First-principles data

r2SCAN ΔSCF on r2SCAN+rVV10 geometries run on bare Ir(111) surface, S atom (bonded to C) of intact adsorbed COS, coverage 0.98 per nm² (remark: its lab check passed, but had no case like this; at best metastable, as a reacted form is lower) finished: S 2p3/2 binding energy (referenced to the Fermi level, calibrated to one measured line) = 161.89 eV
RPBE ΔSCF on r2SCAN+rVV10 geometries run on gaseous sulfuryl chloride (SO2Cl2), S atom (bonded to 2 O and 2 Cl), isolated molecule finished: S 2p3/2 photoelectron peak position on a vacuum-referenced binding-energy scale calibrated with one experimental line = 175.57 eV, sulfur 2p3/2 core-electron binding energy shift (ΔCEBE) from S bonded to 2 H in gaseous H2S = 5.37 eV
RPBE ΔSCF on r2SCAN+rVV10 geometries run on Ru(0001)-(2×2) with 0.25 ML of O in hcp sites, S atom (bonded to H and C, and to Ru of the surface; donating an H bond to O) of intact adsorbed EtSH, coverage 0.99 per nm² (remark: its lab check passed, but had no case like this) finished: S 2p3/2 binding energy (referenced to the Fermi level, calibrated to one measured line) = 163.30 eV
HSE06 ΔSCF on r2SCAN+rVV10 geometries run on GaAs(100)-(2×2), ending in As-S pairs, surface S atom (bonded to As and 2 Ga; 0.4 Å below the surface's top heavy atom; one of 4 alike) (remark: its lab check passed, but had no case like this) finished: S 2p3/2 photoelectron peak position on a vacuum-referenced binding-energy scale calibrated with one experimental line = 167.03 eV
RPBE ΔSCF on r2SCAN+rVV10 geometries run on clean TiN(100) surface, S atom (in F2S, which has no bond to the surface; bonded to 2 F) of reacted SF6 (split into F2S (with no bond to the surface) and 4 × F (on Ti)), coverage 0.86 per nm² (remark: its lab check passed, but had no case like this; other products may be lower; a charge-transfer final state, so the main line may lie higher) finished: S 2p3/2 binding energy (referenced to the Fermi level, calibrated to one measured line) = 164.67 eV
HSE06 ΔSCF on r2SCAN+rVV10 geometries run on bare Si0.5Ge0.5(100) slab with surface dimers buckled in a p(2 × 2) pattern, S atom (in SH; bonded to H, and to Si of the surface) of reacted H2S (split into SH (on Si) and H (on Ge)), coverage 0.82 per nm² (remark: its lab check passed, but had no case like this; one random arrangement of the alloy; other products may be lower) finished: binding energy Eb of the sulfur 2p3/2 level with respect to the vacuum level of the surface without adsorbates (calibrated to one measured line) = 167.15 eV
r2SCAN ΔSCF on r2SCAN+rVV10 geometries run on clean CoSi2(111) with the surface stacking sequence Si/Co/Si, S atom (in F3S; bonded to 3 F, and to Co of the surface) of reacted SF6 (split into F3S (on Co) and 3 × F (on Si)), coverage 0.91 per nm² (remark: its lab check passed, but had no case like this; other products may be lower) finished: S 2p3/2 binding energy (referenced to the Fermi level, calibrated to one measured line) = 167.51 eV
r2SCAN ΔSCF on r2SCAN+rVV10 geometries run on bare, unpassivated amorphous InGaZnO4, S atom (bonded to H and C, and to Ga of the surface) of intact adsorbed EtSH, coverage 0.86 per nm² (remark: its lab check passed, but had no case like this; one small patch, and a learned potential made the glass; at best metastable, as a reacted form is lower) finished: binding energy Eb of the sulfur 2p3/2 level with respect to the vacuum level of the surface without adsorbates (calibrated to one measured line) = 169.50 eV